Calculations on the (11-20) surface of HfZr3N4 [P-6m2] (4.7 Å film) with DFT (PBEsol) yield a density of states within about 0.2 eV of the Fermi level of 0.661 states/eV per atom. With DFT-LDA, we obtain for orthorhombic platinum silicide a density of states within about 0.2 eV of the Fermi level of 0.226 states/eV per atom. Calculations on CoNiSi₄ (cobalt nickel silicide) [R-3m] with r2SCAN meta-GGA yield a density of states within about 0.2 eV of the Fermi level of 0.168 states/eV per atom. Calculations on VMn [Pm-3m] with DFT (PBEsol) yield a density of states within about 0.2 eV of the Fermi level of 0.380 states/eV per atom and a mean Fermi velocity of 4.807 10⁵ m/s. With DFT (PBE), we obtain for the (11-20) surface of TaNbCN [R3m] (6.3 Å film) a density of states within about 0.2 eV of the Fermi level of 0.552 states/eV per atom. With WC, we obtain for a (110) film of AgCl (silver chloride) (approx. thickness 10 Å, Au instead of the outermost Ag) (remark: doubtful) a density of states within about 0.2 eV of the Fermi level of 0.157 states/eV per atom. Calculations on NiAs-type PtSn with r2SCAN meta-GGA yield a density of states within about 0.2 eV of the Fermi level of 0.348 states/eV per atom and a mean Fermi velocity of 10.30 10⁵ m/s. Calculations on the (010) surface of NbWMo2 [Cmm2] (4.5 Å film) with r2SCAN meta-GGA yield a density of states within about 0.2 eV of the Fermi level of 0.922 states/eV per atom. Calculations on a (110) film of LiAl (lithium aluminide) (approx. thickness 11 Å, Ag instead of the outermost Li) with r2SCAN meta-GGA (remark: doubtful) yield a density of states within about 0.2 eV of the Fermi level of 0.200 states/eV per atom. With DFT (PBE), we obtain for a (1 0 0)-oriented LiZrSiP surface [P4/nmm] (5.3 Å thick film) a density of states within about 0.2 eV of the Fermi level of 0.718 states/eV per atom. Calculations on a sheet of NbMoSe4 [Cm] (1 layer) with r²SCAN+rVV10 yield a density of states within about 0.2 eV of the Fermi level of 0.545 states/eV per atom. With DFT-LDA, we obtain for a sheet of TaWS₄ (tantalum tungsten sulfide) [Cm] (2-layer slab) a density of states within about 0.2 eV of the Fermi level of 0.415 states/eV per atom. Calculations on a (11-20)-oriented intermetallic CoCu surface [P-6m2] (6.1 Å thick film) with r2SCAN meta-GGA yield a density of states within about 0.2 eV of the Fermi level of 0.539 states/eV per atom, a spin polarisation near the Fermi level of -53.07 % and a largest spin moment on one atom of 2.063 μB. Calculations on WMo3N2 [Imm2] with DFT (PBEsol) yield a density of states within about 0.2 eV of the Fermi level of 0.553 states/eV per atom. Calculations on a (11-20)-oriented WC-type niobium nitride surface (7.3 Å thick film) with DFT (PBE) yield a density of states within about 0.2 eV of the Fermi level of 0.567 states/eV per atom. With DFT (PBEsol), we obtain for a sheet of NiNb₂S₅ (nickel niobium sulfide) [Cmcm] (number of layers: 1) (remark: doubtful) a density of states within about 0.2 eV of the Fermi level of 0.210 states/eV per atom. With DFT (PBE), we obtain for SnPb₃C₂Ge₂ [P3m1] a density of states within about 0.2 eV of the Fermi level of 0.249 states/eV per atom. With DFT (PBE), we obtain for a (0 0 1)-oriented ordered W₀.₅Mo₀.₅ surface [Imma] (18.0 Å thick film) a density of states within about 0.2 eV of the Fermi level of 0.640 states/eV per atom. With rSCAN, we obtain for a (11-20)-oriented intermetallic PdAu surface [R-3m] (8.4 Å thick film) a density of states within about 0.2 eV of the Fermi level of 0.909 states/eV per atom. Calculations on the (110) surface of Pd2LiBi [P4/mmm] (9.7 Å film) with DFT (PBEsol) yield a density of states within about 0.2 eV of the Fermi level of 0.361 states/eV per atom. With DFT-LDA, we obtain for intermetallic Fe₂CuNi [P4/mmm] a density of states within about 0.2 eV of the Fermi level of 0.768 states/eV per atom, a mean Fermi velocity of 3.757 10⁵ m/s, a spin polarisation near the Fermi level of -60.55 % and a largest spin moment on one atom of 2.780 μB. With r2SCAN meta-GGA, we obtain for a (0 1 0)-oriented surface of TiMoGe₂ (titanium molybdenum germanide) [P-6m2] (9.1 Å thick film) a density of states within about 0.2 eV of the Fermi level of 0.804 states/eV per atom. Calculations on a (001) film of LaC₂ (lanthanum dicarbide) (thickness ≈ 13 Å) with r2SCAN meta-GGA yield a density of states within about 0.2 eV of the Fermi level of 0.317 states/eV per atom. Calculations on a (0001)-oriented intermetallic VAlBi surface [P3₁12] (7.2 Å thick film) with vdW-DF-cx yield a density of states within about 0.2 eV of the Fermi level of 0.839 states/eV per atom, a spin polarisation near the Fermi level of 61.73 % and a largest spin moment on one atom of 2.557 μB. With DFT (PBEsol), we obtain for the (001) surface of Ti4NbN5 [Immm] (7.5 Å film) a density of states within about 0.2 eV of the Fermi level of 0.575 states/eV per atom. With DFT-LDA, we obtain for a (1 0 0)-oriented intermetallic NiAgCu₂ surface [I-4m2] (7.4 Å thick film) a density of states within about 0.2 eV of the Fermi level of 0.633 states/eV per atom. Calculations on a (1 0 0)-oriented intermetallic Ti₃TaNi₂Al₆ surface [P2/m] (20.2 Å thick film) with DFT (PBEsol) yield a density of states within about 0.2 eV of the Fermi level of 0.722 states/eV per atom. Calculations on a sheet of MoReS2Se2 [Cm] (1 layer) with DFT-LDA yield a density of states within about 0.2 eV of the Fermi level of 0.481 states/eV per atom. Calculations on a (0 1 0)-oriented S-phase MgCuAl₂ surface (13.8 Å thick film) with PBE+D4 (remark: doubtful) yield a density of states within about 0.2 eV of the Fermi level of 0.372 states/eV per atom. With r2SCAN meta-GGA, we obtain for the (110) surface of Ru2Pt [C2/m] (5.2 Å film) a density of states within about 0.2 eV of the Fermi level of 1.277 states/eV per atom. Calculations on PtAuSn2 [P-3m1] with DFT (PBE) yield a density of states within about 0.2 eV of the Fermi level of 0.470 states/eV per atom and a mean Fermi velocity of 7.280 10⁵ m/s. Calculations on a (1 1 0)-oriented HfZrCN surface [P4/mmm] (4.6 Å thick film) with DFT (PBEsol) (remark: doubtful: the k-mesh, or the interpolation on it, may be too coarse) yield a density of states within about 0.2 eV of the Fermi level of 0.298 states/eV per atom.